P-4m2 GaAlAs2 with 6.8×10²⁰ Si atoms/cm³ occupying 6.25% of the Ga positions, ordered alloy supercell, periodic charge-neutral doping, pristine r2SCAN lattice constants, SOC not included / HSE06 on r²SCAN geometries (remark: not checked against measurements) / carrier group velocity at the Fermi surface divided by that of the pristine host band, corrected for the array's zone folding 0.99 / spectral weight of the unfolded band at the Fermi surface 90 % / Si-projected weight of the band at EF 7.2 % / fraction of the band on the replaced host atom prior to doping, at the Fermi surface 3.0 %
chlorine-doped cubic SrTiO3 (space group Pm-3m), 1.23% O-site substitution, 6.2×10²⁰ cm⁻³, neutral dopants on a regular lattice, r2SCAN cell of the dopant-free crystal, SOC off / TASK on r²SCAN geometries (remark: not checked against measurements; forms that distort the whole host were lower) / carrier group velocity at the Fermi surface divided by that of the pristine host band, corrected for the array's zone folding 1 / spectral weight of the unfolded band at the Fermi surface 96 % / Cl-projected weight of the band at EF 0.1 % / fraction of the band on the replaced host atom prior to doping, at the Fermi surface 0.0 %
P-4m2 Si3Ge with 3.8×10²⁰ N atoms/cm³ occupying 1.04% of the Si positions, ordered alloy, periodic charge-neutral dopants, site bordering 4 Si, lattice of the undoped alloy from r2SCAN, site point group m, no spin-orbit coupling / r²SCAN (remark: not checked against measurements; another form is close in energy, and other methods may prefer it) / conduction electron group velocity as a fraction of the undoped band's at the filling level for one electron per dopant atom, corrected for folding by the dopant superlattice 0.93 / spectral weight retained by the unfolded CB at the energy that one electron per dopant would fill it to 90 % / projection of the conduction band onto N atoms at the Fermi energy for one electron per dopant atom 0.4 % / projected weight of the undoped conduction band on the atom to be replaced, at the level one electron per dopant would reach 0.3 %
P-4m2 Si3Ge with 3.8×10²⁰ B atoms/cm³ occupying 1.04% of the Si positions, ordered alloy, periodic neutral doping, site next to 4 Si atoms, host r2SCAN lattice (no dopant-induced strain), site symmetry -42m, without spin-orbit coupling / LAK on r²SCAN geometries (remark: not checked against measurements; another form is close in energy, and other methods may prefer it) / carrier group velocity at the Fermi surface divided by that of the pristine host band, corrected for the array's zone folding 0.99 / spectral weight of the unfolded band at the Fermi surface 99 % / B-projected weight of the band at EF 1.1 % / fraction of the band on the replaced host atom prior to doping, at the Fermi surface 0.7 %
GaAlAs2 (P-4m2) containing 1.4×10²¹ Cd atoms/cm³ in place of 12.5% of the Al atoms, ordered alloy supercell, periodic charge-neutral doping, pristine r2SCAN lattice constants, SOC not included / HSE06 on r²SCAN geometries (remark: not checked against measurements; the mass is rough, as the band is strongly mixed) / carrier group velocity at the Fermi surface divided by that of the pristine host band, corrected for the array's zone folding 0.97
As-substituted InGaZnO4 (R3m, 11.1% of the Zn sublattice, 1.4×10²¹ cm⁻³), crystal with Ga layers and Zn layers kept apart, neutral dopants (q = 0) in a periodic array, cell vectors fixed at the undoped r2SCAN lattice, site symmetry 1, no spin-orbit interaction / TASK on r²SCAN geometries (remark: not checked against measurements; another form is close in energy, and other methods may prefer it) / carrier group velocity at the Fermi surface divided by that of the pristine host band, corrected for the array's zone folding 0.95 / spectral weight of the unfolded band at the Fermi surface 88 % / As-projected weight of the band at EF 1.5 % / fraction of the band on the replaced host atom prior to doping, at the Fermi surface 0.8 %
CdTe:Li (F-43m, N_Li = 4.5×10²⁰ cm⁻³, 3.12% of Cd sites), ordered neutral dopants, r2SCAN+rVV10 lattice parameters of the pristine host, spin-orbit coupling neglected / HSE06 on r²SCAN geometries (remark: not checked against measurements) / carrier group velocity at the Fermi surface divided by that of the pristine host band, corrected for the array's zone folding 0.98 / spectral weight of the unfolded band at the Fermi surface 98 % / Li-projected weight of the band at EF 0.2 % / fraction of the band on the replaced host atom prior to doping, at the Fermi surface 0.5 %
Ge-substituted BP (F-43m, B-site dopant fraction 3.12%, dopant concentration 1.3×10²¹ cm⁻³), neutral dopants on a regular lattice, r2SCAN cell of the dopant-free crystal, SOC off / r²SCAN (remark: not checked against measurements) / carrier group velocity at the Fermi surface divided by that of the pristine host band, corrected for the array's zone folding 1 / spectral weight of the unfolded band at the Fermi surface 82 % / Ge-projected weight of the band at EF 6.1 % / fraction of the band on the replaced host atom prior to doping, at the Fermi surface 1.2 %